crystal  case  theory  result
post-abstraction complex for RuOF$_{4}$ + H → RuOF$_{3}$ + HF (gas phase)  calculated as a doublet  ωB97X-D3(BJ)  S − S(separated reactants) at 298 K and 1 bar -55.9 J/(mol K); net charge of the first reactant fragment from Hirshfeld population analysis -0.25 e; sum of atomic spin populations over the first reactant 1.00
an intermediate of the gas-phase ligand exchange Mo(N(CH3)2)4 + Al(CH3)2Cl → Mo(N(CH3)2)3Cl + Al(N(CH3)2)(CH3)2  singlet, with both the old and the new bonds  ωB97X-D3(BJ)  S − S(separated reactants) at 298 K and 1 bar -206.8 J/(mol K); net charge of the first reactant fragment from Hirshfeld population analysis 0.23 e
reactant complex of the gas-phase ligand exchange Ru(MeCp)2 + AlH3 → RuH(MeCp) + AlH2(MeCp)  spin multiplicity 1  ωB97X-D3(BJ)  S − S(separated reactants) at 298 K and 1 bar -129.3 J/(mol K); net charge of the first reactant fragment from Hirshfeld population analysis 0.25 e
product complex of the gas-phase abstraction TiCpCl3 + CH3 → TiCpCl2 + CH3Cl  calculated as a doublet  ωB97X-D3(BJ)  S − S(separated reactants) at 298 K and 1 bar -143.4 J/(mol K); net charge of the first reactant fragment from Hirshfeld population analysis -0.16 e; sum of atomic spin populations over the first reactant 1.00
complex of Nb(C$_{2}$H$_{5}$)Br$_{4}$ with Al(C$_{2}$H$_{5}$)$_{2}$Br formed when NbBr$_{5}$ and Al(C$_{2}$H$_{5}$)$_{3}$ exchange ligands in the gas phase  spin multiplicity 1  ωB97X-D3(BJ)  S − S(separated reactants) at 298 K and 1 bar -193.9 J/(mol K); Nb–H distance for the extra bond between the two reactants 2.34 angstrom; Mayer bond order of the additional Nb–H bond between the two reactants 0.14; Br–Al distance for the extra bond between the two reactants 2.45 angstrom; Mayer bond order of the additional Br–Al bond between the two reactants 0.58; net charge of the first reactant fragment from Hirshfeld population analysis 0.08 e
reactant complex (RC) of the oxidative addition Pt(CH$_{3}$)$_{2}$(g) + SiH$_{2}$Cl$_{2}$(g) → Pt(SiH$_{2}$Cl)(CH$_{3}$)$_{2}$Cl(g)  spin multiplicity 1  ωB97X-D3(BJ)  S − S(separated reactants) at 298 K and 1 bar -161.8 J/(mol K); Pt–H distance for the extra bond between the two reactants 1.66 angstrom; Mayer bond order of the additional Pt–H bond between the two reactants 0.52; net charge of the first reactant fragment from Hirshfeld population analysis 0.14 e
reactant complex of the gas-phase oxygen transfer PtCl2(CO) + N2O → PtOCl2(CO) + N2  spin multiplicity 1  ωB97X-D3(BJ)  S − S(separated reactants) at 298 K and 1 bar -144.8 J/(mol K); net charge of the first reactant fragment from Hirshfeld population analysis -0.18 e
intermediate of the gas-phase reaction Hf(CH3O)3Cp + HOSiH2OSiH2OH → Hf(OSiH2OSiH2OH)(CH3O)2Cp + CH3OH  singlet, whose only reacting bonds are the old Hf-O and the old H-O and the new Hf-O and the new H-O, off the path; path: direct proton transfer from the second OH; second reactant: a molecular model of a pair of neighbouring silanols; surface modeled: silica  ωB97X-D3(BJ)  S − S(separated reactants) at 298 K and 1 bar -252.0 J/(mol K); Hf–O distance for the extra bond between the two reactants 2.06 angstrom; Mayer bond order of the additional Hf–O bond between the two reactants 0.72; net charge of the first reactant fragment from Hirshfeld population analysis 0.12 e